Calculated properties

[B2GP-PLYP-D3(BJ)//ωB97X-D3(BJ)] GeH2(GeH3)⁺ formation from gas-phase Ge2H6 (e⁻ + Ge2H6 → GeH2(GeH3)⁺ + H + 2e⁻) (remark: not checked against measurements): thermochemical threshold Eth(0 K) = 10.79 eV
[r2SCAN-D4//ωB97X-D3(BJ)] reaction Ba(OH)2(g) + e⁻ → Ba(OH)(g) + OH⁻(g) (remark: not checked against measurements): thermochemical threshold Eth(0 K) = 2.82 eV
[ωB97M-V//ωB97X-D3(BJ)] gas-phase ion-pair formation e⁻ + GaH2(NHMe) → GaH(NHMe)⁺ + H⁻ + e⁻ (remark: not checked against measurements): thermochemical threshold Eth(0 K) = 9.34 eV
[PBE0-D3(BJ)//ωB97X-D3(BJ)] gas-phase dissociative electron attachment e⁻ + InMe2(OiPr) → InMe2 + OiPr⁻ (remark: not checked against measurements): thermochemical threshold Eth(0 K) = 1.64 eV